DFT results

CNH* dissociation into NH* and C* on the Al-terminated Ni2Al3(10-11) surface was studied in r2SCAN+rVV10//rev-vdW-DF2 (remark: the same calculation in rev-vdW-DF2 missed its lab check), where its forward barrier Ea,fwd, referenced to the adsorbed reactant equals 1.13 eV. Within r2SCAN+rVV10//rev-vdW-DF2, CH2NH2* dissociating to CH2* + NH2* on Al/Cu-terminated η2 CuAl(001) in the b < c < a axis convention (remark: the same calculation in rev-vdW-DF2 missed its lab check) is found to have a forward barrier Ea,fwd, referenced to the adsorbed reactant of 1.65 eV.